Simulation summary

[DFT (LDA)] Ni2PdPtSi2 (P4mm), +0.8% strain applied along the [001] axis: electronic DOS in a window of about ±0.2 eV centered on the Fermi energy = 0.155 states/eV per atom, strain energy E_s = 0.681 meV per atom, applied uniaxial stress (σ > 0 for tension) = 2.193 GPa
[PET-OMat-S (machine-learned potential)] Au2V (I4/mmm) (remark: not the ground state): bulk modulus K = 127 GPa
[DFT-PBEsol] Ag2Al3PdZr3 (P-62m): ρ(300 K) = 61.6 μΩ-cm
[PET-OMat-S (machine-learned potential)] Cs2GeTe4Zn (I-42m): G_VRH = 7.71 GPa, Young's modulus E in the Hill approximation = 19.82 GPa, elastic modulus C11 = 25.23 GPa, elastic modulus C12 = 10.78 GPa, elastic modulus C13 = 4.70 GPa, elastic modulus C33 = 51.76 GPa
[rVV10] SnGeTi2O6 (Pm): volume = 14.5 Å³/atom
[DFT-PBEsol] BrO2PbSb (Cmcm): ΔE_f = -1.30 eV/atom
[PBEsol+D3(BJ)] Sr2AuAs (R3m): ΔE_f = -0.79 eV/atom
[DFT-r2SCAN] ordered Sc0.25In0.5Ga0.25N (C2/m), (010)-plane biaxial strain: -1.5% (remark: without LO-TO splitting): top zone-centre optical mode = 638 cm-1
[evGW0@r2SCAN] AsGa3PSb (Cm): theoretical minimum direct band gap = 1.441 eV
[PET-OMat-S (machine-learned potential)] Al4Cu2IrRu (P3m1): G_VRH = 42.89 GPa, Young's modulus E in the Hill approximation = 117.0 GPa, elastic modulus C11 = 215.1 GPa, elastic modulus C12 = 116.0 GPa, elastic modulus C13 = 99.54 GPa, elastic modulus C33 = 229.7 GPa
[DFT-PBEsol] InGaTe2 (P4/mmm), at 6 GPa: volume = 24.6 Å³/atom
[DFT-r2SCAN] Cu2InRh (P4/mmm), -1.2% strain applied along the [001] axis (remark: without LO-TO splitting): top zone-centre optical mode = 225 cm-1
[DFT-PBEsol] BiAlPAs (R3m): lowest Γ-point phonon frequency excluding acoustic modes (imaginary reported as negative) = -29.13 cm-1
[DFT-HSE06] Rh9Ta2Zr (P-3m1), -2% strain applied along the [11-20] axis: electronic DOS in a window of about ±0.4 eV centered on the Fermi energy = 0.405 states/eV per atom, strain energy E_s = 8.208 meV per atom, applied uniaxial stress (σ > 0 for tension) = -9.353 GPa
[DFT-r2SCAN] ordered Cs0.5Rb0.5GeF3 (Pm) (remark: doubtful): electron band mass = 3.21 m₀
[GW (G0W0@r2SCAN)] As3B7N4 (I-4m2): theoretical energy gap = 0.97 eV